Computed values

With r2SCAN meta-GGA, we obtain for MgZn$_{4}$Se$_{5}$ [R3m] an effective mass of electrons of 0.14 m_0.
Calculations on BaY2O4 [Fd-3m] with LAK yield an effective mass of electrons of 0.48 m_0.
Calculations on CaZn$_{3}$S$_{2}$Se$_{2}$ [Amm2] with DFT-LDA yield an effective mass of electrons of 0.15 m_0.
With r2SCAN meta-GGA, we obtain for GaAl$_{5}$SbAs$_{5}$ [P3m1] an effective mass of electrons of 0.14 m_0.
With LDA+U, we obtain for CdB$_{2}$GeO$_{6}$ [R$\bar{3}$] an effective mass of electrons of 0.50 m_0.
Calculations on Tl$_{2}$BaSn$_{2}$Te$_{4}$ [C2/m] with DFT-LDA (remark: doubtful) yield an effective mass of electrons of 0.23 m_0.
With r2SCAN+D3(BJ)-ATM, we obtain for ScYS3 [R3c] an effective mass of electrons of 1.14 m_0.
Calculations on Ag3In2GaO6 [C2/m] with r2SCAN meta-GGA yield an effective mass of electrons of 0.32 m_0.
Calculations on SrZrP$_{2}$O$_{8}$ [C2/m] with r2SCAN meta-GGA yield an effective mass of electrons of 1.93 m_0.
With DFT (PBEsol), we obtain for Sc$_{2}$SSe$_{2}$ [Immm] an effective mass of electrons of 0.41 m_0.
With GLLB-SC, we obtain for BaCaPCl [R3m] an effective mass of electrons of 0.55 m_0.
Calculations on rhombohedral NaSc2BiO6 (sodium scandium bismuth oxide) [#146] with optPBE-vdW yield an effective mass of electrons of 0.71 m_0.
With HSE06 hybrid DFT, we obtain for NaBeSb [P-6m2] an effective mass of electrons of 0.34 m_0.
With DFT (PBEsol), we obtain for MgZn5Se6 [Pmm2] an effective mass of electrons of 0.11 m_0.
With DFT (PBEsol), we obtain for CaGa$_{2}$SiN$_{4}$ [I$\bar{4}$2m] an effective mass of electrons of 0.23 m_0.
With DFT-LDA, we obtain for Mg2Hg2SeTe3 [P-4m2] an effective mass of electrons of 0.06 m_0.
Calculations on Ra$_{4}$SbP$_{3}$H$_{4}$ [R3m] with r2SCAN meta-GGA yield an effective mass of electrons of 0.51 m_0.
Calculations on MgCdZn2O4 [R3m] with r2SCAN+rVV10 yield an effective mass of electrons of 0.21 m_0.
Calculations on rutile tin dioxide (under 15 GPa pressure) with DFT (PBEsol) yield an effective mass of electrons of 0.22 m_0. When SnO2 (rutile, P42/mnm) at ambient pressure is measured, the electron mass is 0.24 m_e.
With HSE06+D3(BJ), we obtain for Al4SeS5 [Cm] (remark: doubtful) an effective mass of electrons of 0.38 m_0.
With TASK, we obtain for In$_{4}$GaAs$_{5}$ [I$\bar{4}$] an effective mass of electrons of 0.04 m_0.
With DFT (PBEsol), we obtain for AlGaNb$_{2}$O$_{8}$ [Cm] (remark: doubtful) an effective mass of electrons of 1.42 m_0.
With DFT (PBEsol), we obtain for Al$_{3}$PO$_{7}$ [R3m] an effective mass of electrons of 0.42 m_0.
Calculations on Ba$_{2}$TlIO$_{6}$ [R$\bar{3}$] with HSE06 hybrid DFT yield an effective mass of electrons of 0.57 m_0.